First-principles data

r2SCAN+rVV10 predicts that a C atom (bonded to 3 H and In, and to Hf of the surface) of intact adsorbed InMe3 on clean m-HfO2(001) (at a coverage of 0.95/nm²) (remark: the surface is metastable, as it has a lower form) has a shortest bond length C-H of 1.09 Å, a longest bond length C-H of 1.10 Å, a bond length C-In of 2.48 Å, a bond length C-Hf (to the surface) of 2.38 Å and a height above the adsorbate-free surface's top heavy atom of 1.4 Å. ωB97M-V//r2SCAN+rVV10 gives XeF2 adsorbed on bare bixbyite In2O3(111) (coverage 0.56 per nm², intact) (remark: not checked against measurements; at best metastable, as a reacted form is lower in r2SCAN+rVV10) an adsorption energy (negative if bound) of -0.90 eV. harmonic transition-state theory on rev-vdW-DF2 gives the reaction Zr(MeCp)2* + H* → Zr(MeCp)* + MeCpH* on Al-terminated D023-ZrAl3(110) (MeCpH: 1-methylcyclopentadiene) (remark: this method missed its lab check on barriers; the saddle is only one stage's, and another may be higher; DFT didn't follow the whole path; an earlier saddle may be higher) a log10 of the forward rate constant in s⁻¹ (200 °C, per site at unit coverages) of 5.1, a log10 of the forward rate constant in s⁻¹ (300 °C, per site at unit coverages) of 6.5, a log10 of the forward rate constant in s⁻¹ (400 °C, per site at unit coverages) of 7.4 and a log10 of the backward rate constant in s⁻¹ (300 °C, per site at unit coverages) of 6.9. HSE06 predicts that the point defect Cd_Ti in ordered PbZr0.5Ti0.5O3 (R3m, #160) (remark: this charge state isn't settled) has a distance from the Cd atom to its nearest neighbour, O (charge +2) of 2.12 Å, a displacement of the Cd atom from the lattice site (charge +2) of 0.10 Å, a distance from the Cd atom to its nearest neighbour, O (charge -2) of 2.16 Å and a displacement of the Cd atom from the lattice site (charge -2) of 0.03 Å.